{"formula": "BF2 on the (111) surface of platinum", "xc": "rev-vdW-DF2", "shortest bond from adsorbate B to surface Pt [Å]": 2.02, "F-B bond length within the adsorbate [Å]": 1.33}
{"formula": "BN(ads) on PtSi(011) (b < a < c setting) with outermost Si layer", "xc": "rev-vdW-DF2", "shortest bond from adsorbate B to surface Pt [Å]": 2.06, "shortest bond from adsorbate B to surface Si [Å]": 2.45, "shortest bond from adsorbate N to surface Si [Å]": 1.72, "B-N bond length within the adsorbate [Å]": 1.33}